ωB97M-V//ωB97X-D3(BJ) predicts that gaseous InEt (name: ethylindium) (remark: more diffuse functions might bind the anion more) has a proportion of In 5p character in the extra electron's orbital in the optimised anion structure of 97 % and an excess-electron orbital RMS radius (optimised anion) of 3.1 angstrom.
ωB97M-V//ωB97X-D3(BJ) gives gaseous InH2(NEt2) (name: (diethylamido)dihydridoindium) a proportion of In 5p character in the extra electron's orbital in the optimised anion structure of 59 %, a proportion of In 5s character in the extra electron's orbital in the optimised anion structure of 16 %, a proportion of H 1s character in the extra electron's orbital in the optimised anion structure of 10 %, a proportion of N 2p character in the extra electron's orbital in the optimised anion structure of 9 %, a fraction of the relaxed anion's excess-electron orbital outside the occupied free-atom shells of 5 % and an excess-electron orbital RMS radius (optimised anion) of 2.3 angstrom.
ωB97M-V//ωB97X-D3(BJ) predicts that gaseous InEt(hmds) (name: (bis(trimethylsilyl)amido)(ethyl)indium) has a proportion of In 5p character in the extra electron's orbital in the optimised anion structure of 31 %, a proportion of In 5s character in the extra electron's orbital in the optimised anion structure of 26 %, a proportion of C 2p character in the extra electron's orbital in the optimised anion structure of 26 %, a proportion of N 2p character in the extra electron's orbital in the optimised anion structure of 5 %, a proportion of H 1s character in the extra electron's orbital in the optimised anion structure of 4 % and an excess-electron orbital RMS radius (optimised anion) of 2.3 angstrom.
ωB97M-V//ωB97X-D3(BJ) predicts that gaseous InH(OMe) (name: hydrido(methoxo)indium) has a proportion of In 5p character in the extra electron's orbital in the optimised anion structure of 42 %, a proportion of In 5s character in the extra electron's orbital in the optimised anion structure of 30 %, a proportion of H 1s character in the extra electron's orbital in the optimised anion structure of 21 % and an excess-electron orbital RMS radius (optimised anion) of 2.1 angstrom.
ωB97M-V//ωB97X-D3(BJ) predicts that gaseous InMe(iBu) (name: isobutyl(methyl)indium) has a proportion of In 5p character in the extra electron's orbital in the optimised anion structure of 34 %, a proportion of In 5s character in the extra electron's orbital in the optimised anion structure of 30 %, a proportion of C 2p character in the extra electron's orbital in the optimised anion structure of 20 %, a proportion of H 1s character in the extra electron's orbital in the optimised anion structure of 5 %, a proportion of C 2s character in the extra electron's orbital in the optimised anion structure of 4 % and a fraction of the relaxed anion's excess-electron orbital outside the occupied free-atom shells of 6 %.
ωB97M-V//ωB97X-D3(BJ) predicts that gaseous InH2Et (name: ethyldihydridoindium) has a proportion of In 5p character in the extra electron's orbital in the optimised anion structure of 71 %, a proportion of In 5s character in the extra electron's orbital in the optimised anion structure of 13 %, a proportion of H 1s character in the extra electron's orbital in the optimised anion structure of 7 % and an excess-electron orbital RMS radius (optimised anion) of 2.3 angstrom.
ωB97M-V//ωB97X-D3(BJ) gives gaseous InHF2 (name: difluorohydridoindium) a proportion of In 5p character in the extra electron's orbital in the optimised anion structure of 39 %, a proportion of In 5s character in the extra electron's orbital in the optimised anion structure of 32 %, a proportion of H 1s character in the extra electron's orbital in the optimised anion structure of 12 %, a proportion of F 2p character in the extra electron's orbital in the optimised anion structure of 10 %, a fraction of the relaxed anion's excess-electron orbital outside the occupied free-atom shells of 7 % and an excess-electron orbital RMS radius (optimised anion) of 1.9 angstrom.
ωB97M-V//ωB97X-D3(BJ) predicts that gaseous InMe2(NEt2) (name: (diethylamido)dimethylindium) has a proportion of In 5p character in the extra electron's orbital in the optimised anion structure of 45 %, a proportion of In 5s character in the extra electron's orbital in the optimised anion structure of 20 %, a proportion of C 2p character in the extra electron's orbital in the optimised anion structure of 10 %, a proportion of N 2p character in the extra electron's orbital in the optimised anion structure of 8 %, a proportion of H 1s character in the extra electron's orbital in the optimised anion structure of 5 % and a fraction of the relaxed anion's excess-electron orbital outside the occupied free-atom shells of 9 %.
ωB97M-V//ωB97X-D3(BJ) gives gaseous InMe(NMe2)2 (name: bis(dimethylamido)(methyl)indium) a proportion of In 5p character in the extra electron's orbital in the optimised anion structure of 39 %, a proportion of In 5s character in the extra electron's orbital in the optimised anion structure of 23 %, a proportion of N 2p character in the extra electron's orbital in the optimised anion structure of 16 %, a proportion of C 2p character in the extra electron's orbital in the optimised anion structure of 8 %, a proportion of H 1s character in the extra electron's orbital in the optimised anion structure of 5 % and a fraction of the relaxed anion's excess-electron orbital outside the occupied free-atom shells of 7 %.
ωB97M-V//ωB97X-D3(BJ) gives gaseous InMe2(tBu) (name: (tert-butyl)dimethylindium) a proportion of In 5p character in the extra electron's orbital in the optimised anion structure of 55 %, a proportion of In 5s character in the extra electron's orbital in the optimised anion structure of 18 %, a proportion of C 2p character in the extra electron's orbital in the optimised anion structure of 11 %, a proportion of H 1s character in the extra electron's orbital in the optimised anion structure of 6 %, a fraction of the relaxed anion's excess-electron orbital outside the occupied free-atom shells of 7 % and an excess-electron orbital RMS radius (optimised anion) of 2.3 angstrom.
ωB97M-V//ωB97X-D3(BJ) predicts that gaseous InH2(NMe3) (name: dihydrido(trimethylamine)indium) has a proportion of In 5p character in the extra electron's orbital in the optimised anion structure of 54 %, a proportion of In 5s character in the extra electron's orbital in the optimised anion structure of 26 %, a proportion of H 1s character in the extra electron's orbital in the optimised anion structure of 17 % and an excess-electron orbital RMS radius (optimised anion) of 2.2 angstrom.
ωB97M-V//ωB97X-D3(BJ) predicts that gaseous InEt3 (name: triethylindium) has a proportion of In 5p character in the extra electron's orbital in the optimised anion structure of 57 %, a proportion of In 5s character in the extra electron's orbital in the optimised anion structure of 17 %, a proportion of C 2p character in the extra electron's orbital in the optimised anion structure of 11 %, a proportion of H 1s character in the extra electron's orbital in the optimised anion structure of 5 %, a fraction of the relaxed anion's excess-electron orbital outside the occupied free-atom shells of 7 % and an excess-electron orbital RMS radius (optimised anion) of 2.3 angstrom.